| Compound | Space group | System | Functional | VBM depth below vacuum [eV] |
|---|---|---|---|---|
| rhombohedral SrCa2CdO4 | R-3m, no. 166 | (01-18) surface | r²SCAN | 4.2 |
| triclinic In14CrGe6S28 | P-1, no. 2 | (001) surface | r²SCAN | 5.0 |
| orthorhombic K2UW2O10 | Pnma, no. 62 | (013) surface | r²SCAN | 6.5 |
| La2TiO5 | Pnma | (210) surface | r2SCAN+U | 6.1 |
| cubic hafnium(IV) oxide | - | (111) surface | r²SCAN | 7.2 |
| Ruddlesden–Popper Cs2SnI2Cl2 | - | (001) surface | r2SCAN+rVV10 | 4.6 |
| orthorhombic rubidium perrhenate (RbReO4) | Pbcn, no. 60 | (010) surface | r2SCAN+rVV10 | 7.8 |
| monoclinic Cu13Ta6Nb6O36 | C2/m, no. 12 | (11-1) surface | r²SCAN | 4.2 |
| orthorhombic NaLi3TiTeSe3 | Pnma, no. 62 | (100) surface | r2SCAN+rVV10 | 5.7 |
| pyrochlore Ca2Ru2O7 | - | (110) surface | r2SCAN+rVV10 | 5.2 |
| triclinic Cu3O2(O2) | P-1, no. 2 | (001) surface | r2SCAN+U+rVV10 | 5.0 |
| hexagonal HgBe3Te4 | P63mc, no. 186 | (21-30) surface | r2SCAN+rVV10 | 5.4 |